Crystal, Theory, Interfacial energy σ [J/m^2]
Zr₃Au contact to InGaP₂(110), r²SCAN, -1.19
Eu contact to 3C-SiC(110), r²SCAN, 0.99
Au contact to CdZnTe₂(110), r²SCAN, 0.64
Hf₂Ga contact to 3C-SiC(100), r²SCAN, 1.41
ErPt₂ contact to 4H-SiC(000-1), r²SCAN, 0.94
Sn contact to Cd₂SeTe(110), r²SCAN, 0.40
VZn₃ contact to AlGaN₂(0001), r²SCAN, 1.06
Sm contact to AlGaN₂(10-10), r²SCAN, -1.75
ScB12 on Si(111), r²SCAN, 1.36
Zr₅Si₃ contact to ZnS(001), r²SCAN, -0.08
K on Si(111), r²SCAN, 0.43
RuO2 on ZnSe(001), r²SCAN, 0.14
TaSi₂ contact to CdZnTe₂(110), r²SCAN, 1.56
"V₃Si contact to Si(100), with Er segregated at the interface", r²SCAN, 0.75
TiC contact to Si(100), r²SCAN, 1.01
MoNi₃ contact to AlN(10-10), r²SCAN, 2.49